Computed values

Hf2GaN (space group R3m, #160)
functional: TM
DOS within ~0.2 eV of EF: 0.344 states/eV per atom
Fermi-surface average of vF: 5.280 10⁵ m/s

ZrTaSTe3 (space group P3m1, #156)
functional: DFT-LDA
DOS within ~0.2 eV of EF: 0.673 states/eV per atom